DFT results

- aluminum nitride (AlN) [P6$_{3}$mc, No. 186], wurtzite-type, shear along [1-100] on (0001) superimposed on a constant 8 GPa hydrostatic pressure, other stresses relaxed, stress and strain excluding the hydrostatic preload: PBEsol shear force per unit deformed area at 21% shear strain 16.9 GPa, shear force per unit deformed area at 24.5% shear strain 17.6 GPa, shear force per unit deformed area at 26.1% shear strain 17.6 GPa, shear force per unit deformed area at 28% shear strain 17.5 GPa, shear force per unit deformed area at 31.5% shear strain 16.6 GPa
- silicon (Si) [Fd-3m, No. 227], ordered alloy with Sn on 1 of 8 Si sites, cell formula Si$_{7}$Sn, SG P-43m, charge 0, shear plane (111), shear direction [11-2], other σ$_{ij}$ = 0: PBEsol shear force per unit deformed area at 21% shear strain 5.16 GPa, shear force per unit deformed area at 24.5% shear strain 5.31 GPa, shear force per unit deformed area at 26.4% shear strain 5.34 GPa, shear force per unit deformed area at 28% shear strain 5.34 GPa, shear force per unit deformed area at 29.8% shear strain 5.17 GPa, shear force per unit deformed area at 31.5% shear strain 4.92 GPa